Computed values

When SbSe (C2/m) is calculated with r2SCAN+rVV10, the shear modulus is 10.9 GPa, the Young's modulus is 28.4 GPa, the Poisson ratio is 0.30, the density is 5.64 g/cm³, the hydrostatic bulk modulus is 19.6 GPa and the universal anisotropy index is 9.1. We ran r2SCAN on YPd$_3$Zn$_2$ (P6$_3$/mmc) and found that its states at the Fermi level per eV per atom of its element (Y 4d) is 0.65, its states at the Fermi level per eV per atom of its element (Pd 4d) is 0.17 and its states at the Fermi level per eV per atom of its element (Zn 3d) is 0.009. When Co$_5$NiIr$_6$ (Immm) is calculated with r2SCAN, the nearest neighbours (Co–Ir) is 2.57 Å and the nearest neighbours (Ni–Ir) is 2.58 Å. When Na$_2$MnRh$_2$Se$_6$ (C2/m) is calculated with r2SCAN, the field gradient Vzz (Na) is -0.31 ×10²¹ V/m², the field gradient's asymmetry (Na) is 0.18, the quadrupole coupling size (Na) is 0.790 MHz, the highest NQR line (Na) is 0.397 MHz, the field gradient Vzz (Mn) is 1.80 ×10²¹ V/m² and the field gradient's asymmetry (Mn) is 0.93.